{"formula": "bare (001) surface of monoclinic HfO2", "case": "etch step CCl4(g) → CCl3 (near the surface, with no covalent bond to it) + Cl (on 2 Hf), where the CCl3 is held as a cation (CCl4 breaking its C-Cl bond), 1.06 nm² cell", "xc": "HSE06-D3(BJ)//r²SCAN+rVV10", "remark": "not checked against measurements; the product is barely a minimum; the surface is metastable, as it has a lower form", "backward reaction barrier [eV]": 0.02}
{"formula": "the reaction Al(C2H5)2* → Al(C2H5)* + C2H5* on Al/Co-terminated CoAl(110)", "xc": "harmonic transition-state theory on optB88-vdW//rev-vdW-DF2", "remark": "the same calculation in rev-vdW-DF2 missed its lab check on barriers", "log10 k_f(200 °C) in s⁻¹": 12.3, "log10 k_f(300 °C) in s⁻¹": 12.3, "log10 k_f(400 °C) in s⁻¹": 12.4, "log10 of the reverse rate constant in s⁻¹ at 300 °C, per site at unit coverages": 8.6}
{"formula": "single Ta atom on S-deficient freestanding monolayer 1T-PtS2, one S atom removed from the top surface", "case": "at the transition state for passing through", "xc": "r²SCAN+rVV10", "atom height above the monolayer mid-plane [Å]": -2.08, "Bader charge on the Ta atom [e]": 1.50, "Hirshfeld magnetic moment of Ta [μ_B]": 1.36, "N↑ − N↓ [μ_B]": 5, "shortest Ta-S distance [Å]": 2.26, "shortest Ta-Pt distance [Å]": 2.84}
{"formula": "4-layer stack of InSe in AbbA CaaC AccA CbbC stacking", "case": "sites lettered from the bottom, anions in capitals", "xc": "rev-vdW-DF2 with spin-orbit coupling", "remark": "not checked against measurements", "projected weight of the lowest-energy conduction band state on layer 1 from the bottom [%]": 24, "projected weight of the lowest-energy conduction band state on layer 2 from the bottom [%]": 26, "projected weight of the lowest-energy conduction band state on layer 3 from the bottom [%]": 26, "projected weight of the lowest-energy conduction band state on layer 4 from the bottom [%]": 24}
{"formula": "InP (F-43m) with Si on 6.25% of the P sites (1.2×10²¹ cm⁻³)", "case": "periodic array of neutral dopants, at the undoped r2SCAN+rVV10 lattice, no spin-orbit coupling", "xc": "LAK on r²SCAN geometries", "remark": "the same calculation in HSE06 missed its lab check", "calculated hole-induced band gap change in the pristine host (jellium model, equal carrier density) [eV]": 0.018, "optical band gap widening (undoped host, same hole concentration, jellium background) [eV]": 0.477, "optical effective mass of the undoped host with the same number of holes in a jellium background [m0]": 0.581, "bare plasma energy of the undoped host with the same number of holes in jellium [eV]": 1.71}
{"formula": "ZrO2:Sr (Pca2₁, 3.12% cation-site substitution, 1.56% of O sites vacant for charge balance)", "case": "(111) film at +1% biaxial strain, one quasi-random Zr31SrO63 cell, uniform polarization reversal with the polar and spacer layers swapping roles", "xc": "r²SCAN+rVV10", "mean anion displacement between the two polarization states, relative to the cations [Å]": 0.521, "Z* of an anion averaged over its travel [e]": -1.97}
{"formula": "gaseous InH2(NEtMe)", "case": "name: (ethylmethylamido)dihydridoindium", "xc": "ωB97M-V without VV10//ωB97X-D3(BJ)", "μ_tot [D]": 0.48}
{"formula": "Si(100)-(2×1), with one OH and one H on each dimer, and every OH on the same side of the row", "case": "band of the rock of CH3 bonded to C (mixed with the rock of CH3 bonded to N; C-C stretch of CH3 bonded to C; the highest in wavenumber of 3 such; 4 modes per cell) at the reacting site after the step O-H* + Hf(NEtMe)4 → O-Hf(NEtMe)3* + HNEtMe, 1.2 nm² cell", "xc": "PBEsol", "remark": "the product may have lower forms", "intensity-weighted band centre (harmonic) [cm^-1]": 1053}
{"formula": "low-density a-InGaZnO4 (ρ = 5.53 g/cm³)", "case": "O atom (bonded to 2 Ga at 1.79 to 1.80 Å), defect-free, quenched sample 3", "xc": "r²SCAN", "remark": "such values missed their lab check; a learned potential made the glass", "C_Q (e²qQ/h) of ¹⁷O [MHz]": -6.27, "quadrupole asymmetry parameter η": 0.42}
{"formula": "clean Si(001)-(2×1)", "case": "reaction PH3(g) → PH2* + H* (dissociative adsorption; PH2 goes to the Si atom and H to the Ge atom) at neighbouring atoms of two dimers in one row (bare Si and bare Ge), 2.36 nm² cell", "xc": "rev-vdW-DF2//r²SCAN+rVV10", "remark": "not checked against measurements", "energy of adsorption before reaction, with negative values for bound states [eV]": -1.10}
{"formula": "a free-standing (010) film of 10 cation layers cut from β (C2/m) Ga2O3", "case": "indexed on a 12.2 × 3.0 × 5.8 Å cell, with 7 H2O taken up on each face per 69 Å² cell", "xc": "r²SCAN+rVV10", "remark": "not checked against measurements; some molecules are loosely bound and turn easily; sensitive to the arrangement of H", "magnitude of the vacuum-level step across the film [eV]": 0.00}
{"formula": "Zn-decorated Σ3 (112)[1-10] coherent twin boundary of bcc Mo", "case": "substituting for Mo, 1.37 solute atoms per nm²", "xc": "r²SCAN + Landauer transport", "remark": "this method missed its lab check on pure metals' clean boundaries; may not be converged", "ΔRA relative to the clean boundary [fΩ m²]": 0.073, "specific resistance (resistance × area) [fΩ m²]": 0.733, "average electron reflection coefficient [%]": 46.8, "G/A (Landauer) [×10¹⁵ S/m²]": 0.6382}
{"formula": "gas-phase dissociation InMe(NCO) → In(NCO) + CH3", "xc": "CCSD(T)//ωB97X-D3(BJ)", "remark": "not checked against measurements", "ΔE_diss(0 K) [eV]": 0.58}
{"formula": "Ir1 O2", "sg": "P42/mnm, tetragonal", "xc": "r²SCAN", "remark": "not checked against measurements", "a-axis ρ₀λ figure of merit in the constant-mean-free-path approximation [×10⁻¹⁶ Ω m²]": 10.6, "(ρ₀λ)_c, constant mean free path [×10⁻¹⁶ Ω m²]": 15.8, "directionally averaged resistivity–mean free path product, constant-λ approximation [×10⁻¹⁶ Ω m²]": 11.9}
{"formula": "TS2 for cleavage of the Sc–N bond of the ScN model cluster Sc(OH)2(H2O)-NHSc(OH)2(H2O) by HF in water", "case": "3 further explicit waters, etchant at 1 mol/L, a path on which the metal first binds the new group; at this point: Sc-N breaks and H transfer", "xc": "B3LYP-D4/C-PCM", "length of the Sc–N bond to the leaving group [Å]": 2.936, "magnitude of the imaginary frequency ν‡ [cm^-1]": 150}
{"formula": "beta-Si3N4", "case": "Al-for-Si substitution complexed with a C-for-N substitution, charge 0, on the N site with 3 Si at 1.73 Å, atom: Al with 3 N at 1.82 Å and 1 C at 1.98 Å, part of the defect", "xc": "r²SCAN", "Al Bader charge q (ground state) [e]": 2.40}
{"formula": "reaction AlH2(dmap)* → AlH2* + dmap* on Al-terminated θ-CuAl2(001)", "case": "dmap: 1-dimethylamino-2-propoxide", "xc": "harmonic transition-state theory on rev-vdW-DF2", "remark": "this method missed its lab check on barriers; DFT didn't follow the whole path", "log10 k_f(200 °C) in s⁻¹": -0.1, "log10 k_f(300 °C) in s⁻¹": 2.3, "log10 k_f(400 °C) in s⁻¹": 4.0, "log10 of the reverse rate constant in s⁻¹ at 300 °C, per site at unit coverages": 4.2, "log10 of the reactive sticking coefficient at 300 °C": 0.0}
{"formula": "[AuCl3]²⁻ dianion in the aqueous phase", "case": "trigonal planar, singlet", "xc": "ωB97M-V/SMD//B3LYP-D4 with no outer waters", "orbital energy of the HOMO [eV]": -7.972, "lowest unoccupied MO energy (orbital may be spatially diffuse) [eV]": 1.007, "continuum solvation energy [kJ mol⁻¹]": -722.0, "dipole moment μ about the centre of mass [D]": 0.13}
{"formula": "4H-SiC", "case": "P-for-Si substitution complexed with a H interstitial defect, on the hexagonal site of Si, net spin 0 μB at charge +2 and 1 μB at charge +1, in a metastable form at charge +2", "xc": "DD-r²SCAN", "remark": "one charge is never the lowest (negative U); the pair isn't bound at some charges; one vibration describes it poorly; from an extrapolated curve; such barriers missed their lab check, and real ones can be far lower", "Marcus barrier for electron capture in charge state +2 [eV]": 0.01, "non-radiative hole-capture barrier by Marcus theory, starting from charge state +1 [eV]": 0.00}
{"formula": "bare (100) face of TiN", "case": "reaction Mo(PhEt)2 → Mo(PhEt)* + PhEt* (Mo(PhEt)2 = bis(ethylbenzene)molybdenum) at a full inhibitor layer of acetic acid (bound by AcOH → C2H3O2* + ½ H2; 5.6 per nm²), 1.78 nm² cell, gas at 10 Pa", "xc": "transition-state theory on rev-vdW-DF2//r²SCAN+rVV10", "remark": "not checked against measurements; from a constrained structure, not a true saddle; its electronic state is in doubt; the final products' energy is unknown; with estimated vibrations", "log10 of the net rate per site in s⁻¹ at 150 °C, ignoring competing reactions": -81.9, "log10 of the net rate per site in s⁻¹ at 250 °C, ignoring competing reactions": -66.6, "log10 of the net rate per site in s⁻¹ at 350 °C, ignoring competing reactions": -56.2}
{"formula": "benzaldehyde adsorbed on α-cristobalite SiO2(101) with 2.4 OSiMe3 and 2.4 OH per nm²", "case": "coverage 0.61 per nm², reacted: C8H9O (with CH3 from the surface, on Si)", "xc": "rev-vdW-DF2//r²SCAN+rVV10", "remark": "not checked against measurements; one of several forms of this termination; other products may be lower", "energy of reactive adsorption from the gas phase, negative for exothermic adsorption [eV]": -1.85}
{"formula": "reaction CH3NH* → CH3* + NH* on Si/Ti-terminated C54-TiSi2(131) (axes a < b < c)", "xc": "optB88-vdW//rev-vdW-DF2", "remark": "not checked against measurements", "energy of reaction with all species adsorbed separately [eV]": -0.91}
{"formula": "orthorhombic Pbca (antipolar) HfO2 doped with Si at a 6.25% cation-site fraction and made O-deficient by uncompensated vacancies on 1.56% of O sites", "case": "stress-free, one quasi-random Hf30Si2O63 cell", "xc": "r²SCAN+rVV10", "volume per cation [Å³]": 32.71}
{"formula": "oxygen vacancy in a stack of a-Al2O3 between two TiN(001) electrodes", "case": "2.2 Å from the electrode's outer plane at interface 1, at a site bonded to 3 Al + 1 Ti, 8.6×10¹³ per cm²", "xc": "r²SCAN", "remark": "one site in one model", "number of electrons the electrode gains from the defect, from Bader analysis": 0.16, "shortest distance between Al atoms across the vacancy [Å]": 2.93}
{"formula": "amorphous In2O3 (a-In2O3)", "case": "O atom (bonded to 4 In; 3.11 Å from the defect) at interstitial H (charge -1; as a hydroxyl; nearest metals In at 2.7 Å, In at 2.7 Å, In at 2.8 Å, In at 3.0 Å and In at 3.1 Å)", "xc": "HSE06 on r²SCAN geometries", "remark": "such values missed their lab check; a learned potential made the glass; it may ionize in a larger cell; metals trap two of the electrons, and in HSE06 such forms are almost never as stable as charge +1", "C_Q (e²qQ/h) of ¹⁷O [MHz]": -2.19}
{"formula": "Ca5 Pd2", "sg": "C2/c, monoclinic", "case": "r2SCAN structure, axes b < c < a", "xc": "HSE06 + Boltzmann transport with a constant mean free path", "remark": "the same calculation in r2SCAN missed its lab check", "direction-averaged ordinary low-field Hall coefficient R_H at 295 K (negative for electrons) [×10⁻¹⁰ m³/C]": -3.86}
{"formula": "amorphous indium zinc oxide with an atomic In:Zn ratio of 1:3", "case": "Zn atom (bonded to 4 O at 1.88 to 2.17 Å), defect-free, quenched sample 1", "xc": "r²SCAN", "remark": "such values missed their lab check; a learned potential made the glass; the sign means little, as η is near 1", "zinc-67 quadrupolar coupling C_Q [MHz]": -34.8, "quadrupole asymmetry parameter η": 0.90}
{"formula": "orthorhombic GeSe", "case": "Mg-for-Ge substitution, with the pure elements as reservoirs", "xc": "HSE06", "remark": "not checked against measurements", "E_form (E_F at midgap) [eV]": -1.57, "ground-state defect charge for E_F − E_V = E_g/2 [e]": 0.00, "defect formation energy at the valence band maximum (q = 0) [eV]": -1.57}
{"formula": "hcp Mg", "case": "averaged over orientations, single crystal with fully diffuse surfaces", "xc": "PBEsol + a Boltzmann size-effect model", "electrical resistivity as a 5 nm thin film at 295 K [μΩ cm]": 11.9, "electrical resistivity as a 10 nm thin film at 295 K [μΩ cm]": 8.15, "electrical resistivity as a 20 nm thin film at 295 K [μΩ cm]": 6.02, "electrical resistivity as a 50 nm thin film at 295 K [μΩ cm]": 4.62}
{"formula": "aqueous-phase hydrolysis of the Ge-Si linkage by water in the Ge(SiH3)F2-SiH3 cluster representing SiGe", "case": "3 further explicit waters, in pure water, an alternative to the lowest path found, associative path", "xc": "ωB97M-V/C-PCM//B3LYP-D4", "remark": "this method missed its lab check; ωB97M-V's barriers for Ge and SiGe are far above those from measured etch rates", "ΔG‡ at 25 °C (maximum rise in G from the reactants or any prior minimum) [kJ mol⁻¹]": 175.0}
{"formula": "GaF3(01-12) with one added GaF3 unit", "case": "reaction GaCl* + F* + HCl(g) → GaCl2* + HF(g) at the added Ga atom (originally bonded to 6 F), 2.01 nm² cell", "xc": "ωB97M-V//r²SCAN+rVV10", "remark": "not checked against measurements", "ligand-uptake reaction energy [eV]": -0.16}
{"formula": "Cu(111) (clean surface)", "case": "CF3C2H4SH adsorbed, 0.88 nm² cell", "xc": "optB88-vdW//r²SCAN+rVV10", "remark": "not checked against measurements", "energy change on adsorption of the intact molecule (negative if bound) [eV]": -0.83}